Calculated properties

compound  system  theory  remark  result
the aqueous equilibrium [Ce(C2H6O7P2)(OH)(H2O)5]⁺ ⇌ [Ce(C2H5O7P2)(OH)(H2O)4] + H2O + H⁺  ligand, in any protonation state: 1-hydroxyethane-1,1-diphosphonate  ωB97M-V/SMD//B3LYP-D4 with 12 explicit outer waters  this method missed its lab check; the method's mean absolute error on like measurements is 1.6 log units  pKa at 25 °C -1.3; standard Gibbs energy of reaction at 25 °C -7.4 kJ/mol
hexagonal SiC (4H, P6₃mc) containing 7.6×10²⁰ Mn atoms/cm³ in place of 1.56% of the Si atoms  periodic array of neutral dopants, site beside 4 C (quasi-cubic), at the undoped r2SCAN lattice, site symmetry 3m, no spin-orbit coupling  r²SCAN  not checked against measurements; another form is close in energy, and other methods may prefer it  shift on doping of the lowest level into which the valence band edge splits (majority spin) -0.078 eV; spectral weight of the lowest level into which the valence band edge splits (majority spin) 88 %; shift on doping of the second-lowest level into which the valence band edge splits (majority spin) 1.308 eV; spectral weight of the second-lowest level into which the valence band edge splits (majority spin) 8 %
the reaction SiH2I2* → SiHI2* + H* on Si-terminated IrSi(011) (axes b < a < c) precovered with 7.6 Si per nm²  1.57 nm² cell  RPBE//rev-vdW-DF2  the reactant is unbound in this method, so this means little  activation barrier from the adsorbed reactant 0.29 eV
initially bare 4H-SiC(11-20), after adsorbing 11.2 F per nm²  reaction HF(g) → F(surface) + 1/2 H2(g), 1.07 nm² cell  rev-vdW-DF2//r²SCAN+rVV10  r2SCAN+rVV10 missed its lab check on metals; a rebuilt layer, which a real surface needn't reach  mean reaction energy (from zero up to this coverage) -1.66 eV